We ran PBEsol on ordered Zn$_{0.2}$Hg$_{0.8}$Se (I-4, #82) and found that its bulk modulus K is 54 GPa. We ran PBEsol on SrAu2In5 (C2/m) and found that its formation energy is -0.37 eV/atom.